DFT results

SevenNet-0 (machine-learned potential) gives a neutral Ag vacancy in Au2Ag (Immm) (27-atom cell, Ag-rich) an E_f of 0.51 eV.